Calculated properties

## monoclinic CeCs₃Nd₂S₆ in C2/m
r²SCAN+rVV10 results
average volume per atom: 31.1 A^3/atom

## triclinic F₂K₉O₃₂Si₁₂Y₃ in P-1
r²SCAN results
elastic constant C45: 1.6 GPa
elastic constant C46: -2.7 GPa
elastic constant C56: 1.8 GPa